We ran r²SCAN on orthorhombic NaCoTiO4 (space group Pmmn, no. 59) and found that its bulk elastic modulus is 93 GPa.

When tetragonal Ti6Fe5In2 (space group I4/mmm, no. 139) is calculated with r²SCAN, the bulk elastic modulus is 104 GPa.

When tetragonal BaIr2GaAl (space group P4/nmm, no. 129) is calculated with r²SCAN+rVV10, the bulk elastic modulus is 24 GPa.

When tetragonal RhSF (space group P42/mmc, no. 131) is calculated with r²SCAN, the bulk elastic modulus is 142 GPa.

When Bi2(SO4)2(S2O3) (space group Cc) is calculated with r²SCAN, the bulk elastic modulus is 47 GPa.

We ran r²SCAN+rVV10 on rhombohedral Rb2Ba5F12 (space group R-3m, no. 166) and found that its bulk elastic modulus is 49 GPa.

We ran r²SCAN on Ni3Cu (space group Pm-3m) and found that its bulk elastic modulus is 206 GPa.

When trigonal Pd2PTe3 (space group P-3m1, no. 164) is calculated with r²SCAN, the bulk elastic modulus is 46 GPa.

We ran r²SCAN on triclinic Tl2Mg12Cd4InAlSe18 (space group P1, no. 1) and found that its bulk elastic modulus is 46 GPa.

We ran r²SCAN+rVV10 on rhombohedral Cs2Ba4Ag20Au3 (space group R3m, no. 160) and found that its bulk elastic modulus is 36 GPa.

When BiSe (space group R3m) is calculated with r²SCAN+D4, the bulk elastic modulus is 34 GPa.

When Ca3Y2Si3O12 (space group I41/acd) is calculated with r²SCAN, the bulk elastic modulus is 144 GPa.

When triclinic Hg4Zn3BeSe8 (space group P1, no. 1) is calculated with r²SCAN+rVV10, the bulk elastic modulus is 61 GPa.

When cubic CeTh3O8 (space group I-43m, no. 217) is calculated with r²SCAN, the bulk elastic modulus is 197 GPa.

When tetragonal Hf8Si8PSe3S4 (space group P4mm, no. 99) is calculated with r²SCAN, the bulk elastic modulus is 133 GPa.

We ran r²SCAN on monoclinic Ag3CrF6 (space group C2/c, no. 15) and found that its bulk elastic modulus is 63 GPa.

When monoclinic arsenic selenide is calculated with r²SCAN+D4, the bulk elastic modulus is 19 GPa. In the lab, As2Se3 (amorphous) shows a bulk modulus of 14 GPa.

We ran r²SCAN on monoclinic PbBe2BPO7 (space group Pc, no. 7) and found that its bulk elastic modulus is 77 GPa.

When trigonal NaBa2LaPt2Zn2C12 (space group P-3m1, no. 164) is calculated with r²SCAN+rVV10, the bulk elastic modulus is 113 GPa.

When tetragonal Cs2LiAlAs2 (space group P-4m2, no. 115) is calculated with r²SCAN+rVV10, the bulk elastic modulus is 25 GPa.

When trigonal magnesium tin nitride (space group P3m1, no. 156) is calculated with r²SCAN+rVV10, the bulk elastic modulus is 164 GPa.

When trigonal Ba2HfTaO6 (space group P-3m1, no. 164) is calculated with r²SCAN, the bulk elastic modulus is 183 GPa.

When ZnInAlO4 (space group P2/m) is calculated with r²SCAN+rVV10, the bulk elastic modulus is 189 GPa.

When Cs2Ba2HfNb2O10 (space group Fmm2) is calculated with r²SCAN, the bulk elastic modulus is 65 GPa.